Computed values

According to GGA-PBEsol, CdHgSeTe (R3m) has an atomic volume of 31.5 Å³/atom.
According to GGA-PBEsol, the nickel telluride Ni3Te4 (C2/m) has an atomic volume of 19.6 Å³/atom.
According to GGA-PBEsol, the La-Au-Cu compound LaAuCu2 (R3m) has an atomic volume of 19.8 Å³/atom.
At the SevenNet-0 (machine-learned potential) level, Mn2InN (P63/mmc) (remark: not the ground state) shows an atomic volume of 12.5 Å³/atom.